First-principles data

Crystal, Symmetry, Functional, Elastic stiffness c33 [GPa], Elastic stiffness c44 [GPa], VRH Poisson's ratio, Longitudinal acoustic velocity (polycrystalline average) [km/s], Transverse sound velocity vt of the polycrystalline aggregate [km/s], θD from the mean sound velocity [K]
Ba2TiPbO6, P4/mmm, DFT (PBEsol), 263.4, 80.64, 0.250, 5.909, 3.413, 467.2
trigonal RbTlZn₂P₂, P3̄m1, DFT (PBEsol), 55.43, 18.99, 0.243, 3.814, 2.221, 254.1